Calculated properties

## gas-phase ion-pair formation e⁻ + ReO2(OMe) → ReO2⁻ + OCH3⁺ (rearranged) + e⁻
ωB97M-V//ωB97X-D3(BJ) results
remark: not checked against measurements
thermochemical reaction threshold ΔE(0 K): 9.38 eV

## the gas-phase dissociative ionization e⁻ + Ti(NH2)3 → Ti(NH2)2⁺ + NH2 + 2 e⁻
ωB97M-V//ωB97X-D3(BJ) results
remark: not checked against measurements
thermochemical reaction threshold ΔE(0 K): 10.39 eV

## RuO$_2$⁻ formation through loss of neutral OH in DEA to gaseous RuO$_2$(OH)
ωB97M-V//ωB97X-D3(BJ) results
remark: not checked against measurements
thermochemical reaction threshold ΔE(0 K): 0.75 eV

## gas-phase ion-pair formation e⁻ + Y(tBu)Cl2 → YCl2⁻ + tBu⁺ + e⁻
ωB97M-V//ωB97X-D3(BJ) results
remark: not checked against measurements
thermochemical reaction threshold ΔE(0 K): 7.57 eV